Within DFT-PBE, ZnSnO3 (R32) (biaxially strained by -1.2% in the (0001) plane) is found to have an E_strain of 3.529 meV atom⁻¹ and an average in-plane normal stress (+ tensile, − compressive) of -3.773 GPa.
MnFe2Ni9 (P4/mmm) (-1% biaxial strain in the (001) plane) was studied in MACE-MPA-0 (machine-learned potential), where its E_strain equals 2.093 meV atom⁻¹ and its average in-plane normal stress (+ tensile, − compressive) equals -3.064 GPa.
ordered Ge0.75Si0.25 (R3m) (biaxially strained by -2.4% in the (11-20) plane) was studied in DFT-PBEsol, where its E_strain equals 14.26 meV atom⁻¹ and its average in-plane normal stress (+ tensile, − compressive) equals -4.342 GPa.
tetragonal ZnF2 (strained +1.5% in shear between [001] and [100]) was studied in PET-MAD-S 1.6+D3(BJ) (machine-learned potential), where its E_strain equals 0.300 meV atom⁻¹ and its τ equals 0.555 GPa.
Within GFN1-xTB (tight binding), body-centered tetragonal Sn (I4/mmm) (biaxially strained by +1.2% in the (110) plane) (remark: doubtful: it relaxed to a cell whose proportions differ from the given one's by over 8%) is found to have an E_strain of 2.993 meV atom⁻¹ and an average in-plane normal stress (+ tensile, − compressive) of 1.286 GPa.
GeSi5 (Pm) (strained +3.6% in shear between [010] and [001]) was studied in GFN1-xTB (tight binding), where its E_strain equals 3.608 meV atom⁻¹ and its τ equals 1.433 GPa.
gamma-TiCu (-3% uniaxial deformation along [001]) was studied in PET-OMAD-S (machine-learned potential), where its E_strain equals 5.778 meV atom⁻¹ and its uniaxial stress (tension positive) equals -4.642 GPa.
PtAu (R-3m) (biaxially strained by -1.6% in the (0001) plane) was studied in EAM (force field), where its E_strain equals 6.994 meV atom⁻¹ and its average in-plane normal stress (+ tensile, − compressive) equals -4.050 GPa.
Within PET-OMat-S (machine-learned potential), NiCu2Al (P2/m) (biaxially strained by -1% in the (001) plane) is found to have an E_strain of 2.340 meV atom⁻¹ and an average in-plane normal stress (+ tensile, − compressive) of -3.197 GPa.
Within DFT-PBE, Ca2SiCO6 (R32) (+1.2% biaxial strain in the (0001) plane) is found to have an E_strain of 1.590 meV atom⁻¹ and an average in-plane normal stress (+ tensile, − compressive) of 1.731 GPa.
W3GeSi5 (Cm) (-1.5% uniaxial strain along [010]) was studied in PET-OMAD-S (machine-learned potential), where its E_strain equals 4.076 meV atom⁻¹ and its uniaxial stress (tension positive) equals -6.458 GPa.
half-Heusler TiCoAs (strained +3% in shear between [001] and [110]) was studied in DFT-PBEsol, where its E_strain equals 4.004 meV atom⁻¹ and its τ equals 3.018 GPa.